With r2SCAN, we obtain for Ti2PbSiO8 (P3m1, No. 156) (at a pressure of 2 GPa) an average electron effective mass of 0.83 m_e.